Simulation summary

Q: What does LDA give for the neutral Au_{Ga} defect in monoclinic Al2Au3Ga (P2_1/m, no. 11) (supercell of 24 atoms)?
A: The density of states within about 0.4 eV of the Fermi level is 0.285 states/eV per atom.